First-principles data

We ran r²SCAN on chromium diffusion via vacancies in HfN [Fm-3m] (substituting for Hf, as a complex with a vacant Hf site) and found that its Bader atomic charge of chromium in the transition-state configuration is 0.98 e, its μ(Cr) at the transition state is 2.74 μ_B, its saddle-point relaxation volume is 1.9 Å^3 and its minimum Cr-N distance at the transition state is 2.03 Å.
When a Cr atom (in C5CrO5; bonded to 5 C, and to O of the surface) of the adsorbed product of the step Cr(CO)6 → Cr(CO)5* + CO on hydroxylated monoclinic HfO₂(-111) surface (2.3 terminal OH/nm², 2.3 bridging OH/nm²) (at a coverage of 0.76/nm²) is calculated with r2SCAN on r2SCAN+rVV10 geometries (remark: the product may have lower forms), the ground-state partial charge on Cr from Bader analysis is 1.27 e, the Bader atomic charge q(Cr) in the core-hole final state, hole charge counted is 1.07 e and the Bader electrons gained by the adsorbate upon core-hole creation (overestimates the charge transfer) is 0.17.
When Cr on Al's site in Ni2Al3 [P-3m1] (the lowest of the inequivalent sites) is calculated with r²SCAN, the QTAIM atomic charge q(Cr) is 0.59 e, the atomic magnetic moment of chromium is 3.20 μ_B, the relaxation volume is 1.6 Å^3, the nearest Cr–Ni separation is 2.48 Å and the nearest Cr–Al separation is 2.70 Å.
When a chromium interstitial defect in TaC [Fm-3m] is calculated with r²SCAN, the QTAIM atomic charge q(Cr) is 0.74 e, the atomic magnetic moment of chromium is 0.85 μ_B, the relaxation volume is 18.5 Å^3, the nearest Cr–C separation is 1.92 Å and the nearest Cr–Ta separation is 2.32 Å.
When a chromium interstitial defect in IrO₂ [P4₂/mnm] is calculated with r²SCAN, the QTAIM atomic charge q(Cr) is 1.61 e, the atomic magnetic moment of chromium is 2.09 μ_B, the relaxation volume is 12.4 Å^3 and the nearest Cr–O separation is 1.88 Å.
When a chromium-on-rhodium substitution in RhAl [Pm-3m] is calculated with r²SCAN, the QTAIM atomic charge q(Cr) is 0.10 e, the atomic magnetic moment of chromium is 2.93 μ_B, the relaxation volume is 2.1 Å^3, the nearest Cr–Al separation is 2.62 Å and the nearest Cr–Rh separation is 2.94 Å.